{"compound": "BaSr₄Y₄", "space_group": "I4/mmm", "method": "vdW-DF3-opt2", "electronic DOS in a window of about ±0.2 eV centered on the Fermi energy [states/eV per atom]": 1.842}
{"compound": "MgHgCdTe₃", "space_group": "P3m1", "method": "PET-OMAD-S (machine-learned potential)", "formation energy from the elements [eV atom⁻¹]": -0.44}
{"compound": "Sr2BiSbO4BrCl", "space_group": "Pm", "method": "GGA-PBEsol", "volume per atom [Å^3/atom]": 21.7}
{"compound": "Mg₃La₃Pt₂Zn", "space_group": "P-62m", "method": "vdW-DF2", "remark": "doubtful: it includes the strain energy of another functional's geometry", "formation energy from the elements [eV atom⁻¹]": -0.79}
{"compound": "Sc3Rh2Pt", "space_group": "P4/mmm", "system": "-1% biaxial strain in the (001) plane", "method": "HSE06 hybrid DFT", "calculated band gap [eV]": 0.00}
{"compound": "VO₂", "space_group": "C2/m", "system": "in the MnO₂ lattice", "method": "MS0", "magnetic moment [μ_B/atom]": 0.33}
{"compound": "C3H6MoN2O6", "space_group": "P21/m", "system": "at 3 GPa", "method": "evGW0@r2SCAN", "calculated minimum vertical band gap [eV]": 5.877}
{"compound": "PtCuAl", "space_group": "Imma", "method": "PET-OMAD-S (machine-learned potential)", "volume per atom [Å^3/atom]": 13.2}
{"compound": "ordered Rb₀.₅Na₀.₅AgSe", "space_group": "C2/m", "method": "r2SCAN meta-GGA", "calculated band gap [eV]": 2.22}
{"compound": "Mo₇Pt", "space_group": "P4/mmm", "method": "SevenNet-0 (machine-learned potential)", "frequency of the lowest Γ-point optical mode (negative values denote imaginary frequencies) [cm-1]": -74.39}
{"compound": "BaSrAgP", "space_group": "F-43m", "method": "HSE06 hybrid DFT", "mass density [g/cm^3]": 5.149, "mean nearest-neighbor separation [angstrom]": 3.365, "a-axis lattice constant [angstrom]": 7.771, "average nearest-neighbor distance at the 8-coordinate P site [angstrom]": 3.365}
{"compound": "Al₅SeP₄", "space_group": "R-3m", "method": "HSE06 hybrid DFT", "electronic DOS in a window of about ±0.2 eV centered on the Fermi energy [states/eV per atom]": 0.108}
{"compound": "FeNi₄Zn₃", "space_group": "P4/mmm", "system": "(001) biaxial strain, ε = +1%", "method": "PBEsol+DMFT", "largest local d moment surviving at long times in the paramagnet [Bohr magnetons]": 2.338, "highest instantaneous on-site magnetic moment of the d electrons [Bohr magnetons]": 2.637}
{"compound": "C₁₀H₄N₂S₂", "space_group": "P-1", "system": "(010) biaxial strain, ε = -1%", "method": "HSE06+D3", "a-axis lattice constant [angstrom]": 3.842, "b lattice parameter [angstrom]": 7.577, "unit-cell parameter c [angstrom]": 8.061, "mass density [g/cm^3]": 1.563, "mean nearest-neighbor separation [angstrom]": 1.235, "distance from nitrogen to the closest atom in its first coordination shell [angstrom]": 1.158}
{"compound": "C₁₄H₁₀Sb₄", "space_group": "P-1", "method": "rVV10", "remark": "doubtful: the k-mesh, or the interpolation on it, may be too coarse", "arithmetic mean of the Voigt and Reuss shear moduli [GPa]": 9.65, "E_Hill [GPa]": 24.81}
{"compound": "Mn₄Co₃Fe", "space_group": "P4/mmm", "method": "r2SCAN meta-GGA", "remark": "doubtful", "frequency of the lowest Γ-point optical mode (negative values denote imaginary frequencies) [cm-1]": 108.9}